Calculated properties

Formula & Symmetry & Case & Method & Result \\
\hline
monoclinic Sn2CdZnS2Cl4 & C2/m & - & evGW0@r2SCAN & calculated energy band gap 3.8 eV \\
trigonal Au2ScYGe2(11-20) slab & P3m1 & 8.7 Å slab & HSE06 hybrid DFT & electron affinity χ 3.8 eV \\